Q: What does HSE give for Cu1 K1 Te2 [P2_1/c]?
A: The calculated direct band gap is 1.58 eV.

Q: What does HSE give for MgSc2Te4 [C2/m]?
A: The calculated direct band gap is 1.35 eV, the calculated energy gap including spin-orbit interaction is 0.98 eV, the crystal density is 5.10 g cm⁻³ and the energy relative to competing phases is 1 meV per atom.

Task: estimate the HSE result for Ca1 Ge1 O8 P2 [C2/c].
Answer: calculated direct band gap 6.62 eV

Q: What does HSE give for Cu2 Mg1 Sn1 Te4 [I-42m]?
A: The calculated direct band gap is 0.99 eV, the calculated energy gap including spin-orbit interaction is 0.76 eV, the crystal density is 5.36 g cm⁻³ and the energy relative to competing phases is 1 meV per atom.

Task: estimate the HSE result for Bi2 Ge1 Te4 [R-3m].
Answer: calculated direct band gap 1.22 eV and calculated energy gap including spin-orbit interaction 0.27 eV
In experiments on Bi2 Ge1 Te4 (R-3m), the band gap is 0.18 eV.

Q: What does HSE give for Mg2GeO4 (magnesium orthogermanate) [Fd-3m]?
A: The calculated direct band gap is 5.22 eV.
Experiment gives Mg2GeO4 (spinel, Fd-3m) an optical gap of 5.1 eV (film, spectroscopic ellipsometry).

Q: What does HSE give for γ-dicalcium germanate?
A: The calculated direct band gap is 5.54 eV.

Task: estimate the HSE result for I1 La1 Pd1 [P-3m1].
Answer: calculated direct band gap 0.96 eV, calculated energy gap including spin-orbit interaction 0.81 eV, crystal density 5.85 g cm⁻³ and energy relative to competing phases 21 meV per atom

Task: estimate the HSE result for Ga4 O7 Sr1 [C2/c].
Answer: calculated direct band gap 4.41 eV

Task: estimate the PBE0 result for Ba1 O3 Sr2 [P-3m1].
Answer: calculated direct band gap 4.90 eV, calculated energy gap including spin-orbit interaction 4.85 eV, crystal density 5.42 g cm⁻³ and energy relative to competing phases 20 meV per atom

Task: estimate the HSE result for La4 O4 S2 Se1 [Amm2].
Answer: calculated direct band gap 3.17 eV

Task: estimate the HSE result for Tl3NbSe4 [I-43m].
Answer: calculated direct band gap 2.61 eV

Q: What does HSE give for Cs2PtAs2 [Cmcm]?
A: The calculated direct band gap is 1.87 eV, the calculated energy gap including spin-orbit interaction is 1.55 eV, the crystal density is 5.81 g cm⁻³ and the energy relative to competing phases is -52 meV per atom.

Q: What does r2SCAN+U give for NiS2O6F2 [P-3]?
A: The calculated direct band gap is 4.87 eV.

Task: estimate the HSE result for In2Ge2O7 (indium digermanate) [Fd-3m].
Answer: calculated direct band gap 3.12 eV
When In2Ge2O7 (C2/m) is measured, the band gap is 4.43 eV.

Q: What does r2SCANh give for Lu6In5GaO18 [Cm]?
A: The calculated direct band gap is 3.42 eV, the crystal density is 8.34 g cm⁻³ and the energy relative to competing phases is 28 meV per atom.